DFT-HSE06 run on cubic Ra2ZnWO6 in Fm-3m finished: E_f = -2.39 eV per atom